crystal	space group	theory	result
Fe1 Mn1 Zn2	Cmmm, no. 65	r²SCAN	magnetisation μ0M 1.30 T; spin polarization at the Fermi level -55 %
As12 Ce1 Ru4	Im-3, no. 204	r²SCAN	occupied As 4s band center relative to the Fermi level -10.89 eV; per-atom electron population of the occupied As(4p) states 3.3; occupied As 4p band center relative to the Fermi level -3.36 eV
Ca1 Cr1 Mg1 Na1 O12 Si4	C2, no. 5	HSE	calculated Eg 5.13 eV
Ag2 Ba1 In2	I4/mmm, no. 139	r²SCAN	density of electronic states at εF 0.44 per eV per atom
Ca6 Fe1 N5	P63/mcm, no. 193	r2SCAN shifted to the HSE06 gap	calculated optical absorption onset relative to Eg 0.17 eV; energy at which direct absorption first reaches 10 per micrometre 1.63 eV; α_dir(589 nm) 0.14 per μm; ideal solar cell efficiency η (thickness L = 0.5 μm, direct absorption) 19.4 %
Ca1 Ga1 Ge1 Pd2	P4/nmm, no. 129	r²SCAN	plasma frequency 5.51 eV; root-mean-square Fermi velocity 6.58 ×10⁵ m/s; λ × ρ0 11.0 ×10⁻¹⁶ Ω m²; lowest Drude plasma frequency 4.68 eV; ħω_p (max) 5.89 eV; ρλ along the most favorable axis 9.26 ×10⁻¹⁶ Ω m²
KLi2Bi3S6	C2/m	r²SCAN	Vzz at the K nucleus -1.49 ×10²¹ V/m²; η of the EFG at K 0.40; absolute value of the nuclear quadrupole coupling constant of potassium 2.18 MHz; frequency of the uppermost K NQR line 1.12 MHz; Vzz at the Li nucleus 0.074 ×10²¹ V/m²; η of the EFG at Li 0.96
Y6SiSe5	C2/m	r²SCAN	density of electronic states at εF 0.39 per eV per atom
Mo2Ir3Zn	P4/mmm	r²SCAN	calculated Eg 0.00 eV
O33 Ru10 Sr11	P-1, no. 2	r²SCAN	elastic tensor component C44 74.7 GPa; elastic tensor component C55 87.7 GPa; elastic tensor component C66 70.1 GPa; elastic tensor component C14 6.8 GPa; elastic tensor component C15 -13.1 GPa; elastic tensor component C16 -1.4 GPa
C2 Cu1 Na1	P4/mmm, no. 123	r²SCAN	energy above the ground-state hull 283 meV/atom; cohesive energy 4.77 eV per atom; density 2.69 g/cm^3
AgAuTe4	P2/c	r2SCAN+rVV10	Vzz at the Ag nucleus -6.51 ×10²¹ V/m²; η of the EFG at Ag 0.15
Cs3 O5 Os1	Cmcm, no. 63	HSE	highest Os on-site moment magnitude within atom-centered spheres 0.36 Bohr magnetons; highest O on-site moment magnitude within atom-centered spheres 0.13 Bohr magnetons
Co6 Sb1 Zr12	Im-3, no. 204	r²SCAN	magnetisation μ0M 0.048 T; spin polarization at the Fermi level 1 %
Cl6 Mg1 Sc1 Tl1	P-31c, no. 163	r2SCAN+rVV10	calculated Eg^dir (with SOC) 3.67 eV
C1 Mn2 P1 Sc1	Cmcm, no. 63	r²SCAN	ΔHf -0.67 eV per atom